Computed values

compound	system	theory	remark	energy of the transition state less that on the clean surface, both relative to the gas [eV]
reaction Ru(CH2CHCHCH2)(PhEt)* + O* → Ru(CH2CHCHCH2)* + cyclo[C(CH2CH3)CH(O)CHCHCHCH]* on Ru(10-15) precovered with 5.9 O per nm²	1.69 nm² cell, PhEt: ethylbenzene	r2SCAN+rVV10//rev-vdW-DF2	the same calculation in rev-vdW-DF2 missed its lab check on clean surfaces' barriers; the layer rearranges into a higher form than its reference, and a lower one may exist; the search may have missed a lower arrangement of the layer; the clean surface's value is doubtful; only an estimate, as no saddle converged; the clean surface's cell may differ in width; it binds differently on the clean surface	0.96